{"compound": "Ba3 Ni1 O6 Zn2", "space_group": "No. 5", "method": "HISS", "polycrystalline longitudinal sound velocity [km/s]": 5.069, "aggregate shear-wave velocity V_S [km/s]": 2.590, "θ_D from elastic constants [K]": 338.8}
{"compound": "Al3 Co1 Cu1 Hf3 Pd1", "space_group": "No. 174", "method": "MACE-MPA-0 (machine-learned potential)", "mean atomic volume [Å3/atom]": 16}
{"compound": "Ag1 Pd2 Zn6 (10-10)", "space_group": "No. 189", "system": "slab thickness = 6.4 Å", "method": "vdW-DF-C09", "WF [eV]": 4.1}
{"compound": "Ag3 P1 Te4 (100)", "space_group": "No. 31", "system": "slab thickness = 13.0 Å", "method": "HSE06", "IP [eV]": 4.8}
{"compound": "CrW5Os2S8", "space_group": "P1", "method": "HSE06", "mean atomic volume [Å3/atom]": 16}
{"compound": "Fe1 Ir3 Zn2", "space_group": "No. 65", "system": "neutral vacant zinc site (site 1 of 3), supercell of 36 atoms", "method": "PBEsol", "density of states N(E) averaged over approximately E_F ± 0.4 eV [states/eV per atom]": 0.729, "spin polarization near E_F [%]": 25.17, "M_tot per cell [μB]": 22.13, "largest local magnetic moment (spin contribution) [μB]": 2.991}
{"compound": "Ga2 In1 Ni2", "system": "(10-10)-oriented slab, thickness t ≈ 11 Å (ordered-cell indices)", "method": "PBEsol", "WF [eV]": 4.8}
{"compound": "Ni1 Pd1 Sn1 (10-10)", "space_group": "No. 189", "system": "slab thickness = 12.2 Å", "method": "PBEsol", "WF [eV]": 4.7}